formula; theory; p-type doping limit above the VBM [eV]; n-type pinning energy below the CBM [eV]
kesterite-type Cu2SiTe4Zn; the study of doping limits (r2SCAN+rVV10, against HSE06's band edges); -0.11; 0.849